When Ba2Pd4AuIn3 (P-4m2) is calculated with DFT (r2SCAN), the electrons per atom (filled shells, In 5s) is 1.4, the band centre from the Fermi level (filled shells, In 5s) is -5.56 eV, the electrons per atom (filled shells, In 5p) is 2.1 and the band centre from the Fermi level (filled shells, In 5p) is -2.44 eV.
We ran DFT (r2SCAN) on Sr2Ag16In (R3m) and found that its electrons per atom (filled shells, Ag 4d) is 9.9, its band centre from the Fermi level (filled shells, Ag 4d) is -4.86 eV, its electrons per atom (filled shells, In 5s) is 1.6, its band centre from the Fermi level (filled shells, In 5s) is -5.40 eV, its electrons per atom (filled shells, In 5p) is 2.5 and its band centre from the Fermi level (filled shells, In 5p) is -3.13 eV.